PBEsol+DMFT predicts that Ti2Pt2InSb (I-42d) (+2.4% biaxial strain in the (001) plane) has a largest long-lived d-shell local moment in the paramagnetic state of 0.038 μB and a largest instantaneous d-shell moment m_inst of 1.600 μB.
PBEsol+DMFT gives Zr5TiGa2C2 (Amm2) a largest long-lived d-shell local moment in the paramagnetic state of 0.186 μB, a largest instantaneous d-shell moment m_inst of 1.575 μB and a m*/m_band of 1.040.
PBEsol+DMFT gives CaY2TiP4 (P2/m) a largest long-lived d-shell local moment in the paramagnetic state of 0.059 μB, a largest instantaneous d-shell moment m_inst of 1.509 μB and a m*/m_band of 1.056.
PBEsol+DMFT predicts that CoCu3Sn4 (P4/mmm) has a largest long-lived d-shell local moment in the paramagnetic state of 0.280 μB, a largest instantaneous d-shell moment m_inst of 1.342 μB and a m*/m_band of 1.247.
PBEsol+DMFT gives NiPd2Fe (P4/mmm) (-1% biaxial strain in the (001) plane) a largest long-lived d-shell local moment in the paramagnetic state of 2.863 μB and a largest instantaneous d-shell moment m_inst of 2.994 μB.
PBEsol+DMFT predicts that TaTi (P4/nmm) (-3% biaxial strain in the (100) plane) has a largest long-lived d-shell local moment in the paramagnetic state of 0.313 μB, a largest instantaneous d-shell moment m_inst of 1.662 μB and a m*/m_band of 1.174.
PBEsol+DMFT gives RuCu3Al5 (I-4m2) (-1.2% uniaxial strain along [100]) a largest long-lived d-shell local moment in the paramagnetic state of 0.249 μB, a largest instantaneous d-shell moment m_inst of 1.521 μB and a m*/m_band of 1.144.
PBEsol+DMFT predicts that HfMnCoRh (F-43m) has a largest long-lived d-shell local moment in the paramagnetic state of 3.835 μB and a largest instantaneous d-shell moment m_inst of 3.947 μB.
PBEsol+DMFT predicts that BaCu2O3 (Cmmm) has a largest long-lived d-shell local moment in the paramagnetic state of 0.791 μB and a largest instantaneous d-shell moment m_inst of 0.921 μB.
PBEsol+DMFT predicts that gamma′-Ni3Al (Pm-3m) has a largest long-lived d-shell local moment in the paramagnetic state of 0.154 μB, a largest instantaneous d-shell moment m_inst of 0.999 μB and a m*/m_band of 1.665.
PBEsol+DMFT predicts that Mn4Fe2PbAs (P-4m2) has a largest long-lived d-shell local moment in the paramagnetic state of 3.111 μB and a largest instantaneous d-shell moment m_inst of 3.350 μB.
PBEsol+DMFT predicts that Cr2InC (P6_3/mmc) (on the lattice of V2InC) has a largest long-lived d-shell local moment in the paramagnetic state of 0.672 μB, a largest instantaneous d-shell moment m_inst of 2.082 μB and a m*/m_band of 1.601.
PBEsol+DMFT gives MnRuSi2 (P2_1) (on the lattice of MnFeSi2) a largest long-lived d-shell local moment in the paramagnetic state of 0.568 μB, a largest instantaneous d-shell moment m_inst of 1.900 μB and a m*/m_band of 1.541.
PBEsol+DMFT predicts that HfFeBC (P4/nmm) (+1.5% biaxial strain in the (001) plane) (remark: not the ground state) has a largest long-lived d-shell local moment in the paramagnetic state of 0.822 μB, a largest instantaneous d-shell moment m_inst of 1.888 μB and a m*/m_band of 2.066.
PBEsol+DMFT gives ZrVNi2Ge4 (P4mm) (on the lattice of ZrTiNi2Ge4) a largest long-lived d-shell local moment in the paramagnetic state of 0.652 μB, a largest instantaneous d-shell moment m_inst of 2.036 μB and a m*/m_band of 1.414.
PBEsol+DMFT gives LaMn2GeSi (I4mm) (+1.5% biaxial strain in the (001) plane, other dimensions held) a largest long-lived d-shell local moment in the paramagnetic state of 2.266 μB and a largest instantaneous d-shell moment m_inst of 2.833 μB.
PBEsol+DMFT gives AgCo4Ni3 (P3m1) a largest long-lived d-shell local moment in the paramagnetic state of 0.878 μB, a largest instantaneous d-shell moment m_inst of 1.649 μB and a m*/m_band of 2.245.
PBEsol+DMFT predicts that Sc3Ti3P2As3Sb (Cm) (on the lattice of Y3Sc3P2As3Sb) has a largest long-lived d-shell local moment in the paramagnetic state of 0.276 μB, a largest instantaneous d-shell moment m_inst of 1.625 μB and a m*/m_band of 1.224.
PBEsol+DMFT gives Ni3Te4 (R-3m) (at 10 GPa) a largest long-lived d-shell local moment in the paramagnetic state of 0.116 μB, a largest instantaneous d-shell moment m_inst of 0.986 μB and a m*/m_band of 1.244.
PBEsol+DMFT gives InCr4NiSe8 (F-43m) (+1.5% uniaxial strain along [001]) a largest long-lived d-shell local moment in the paramagnetic state of 3.253 μB and a largest instantaneous d-shell moment m_inst of 3.467 μB.
PBEsol+DMFT predicts that In3Ag2Co2Sb3 (P3m1) (-1.2% uniaxial strain along [1-100]) has a largest long-lived d-shell local moment in the paramagnetic state of 0.181 μB, a largest instantaneous d-shell moment m_inst of 1.364 μB and a m*/m_band of 1.232.
PBEsol+DMFT gives SrRu2Pb2 (I4/mmm) (on the lattice of SrRu2Ge2) a largest long-lived d-shell local moment in the paramagnetic state of 0.093 μB, a largest instantaneous d-shell moment m_inst of 1.410 μB and a m*/m_band of 1.152.
PBEsol+DMFT predicts that Ni3AgSb2Bi (Cm) (-1.5% uniaxial strain along [001]) has a largest long-lived d-shell local moment in the paramagnetic state of 0.041 μB, a largest instantaneous d-shell moment m_inst of 0.952 μB and a m*/m_band of 1.190.
PBEsol+DMFT gives Ru3Ga2B2 (Cmmm) a largest long-lived d-shell local moment in the paramagnetic state of 0.128 μB, a largest instantaneous d-shell moment m_inst of 1.504 μB and a m*/m_band of 1.159.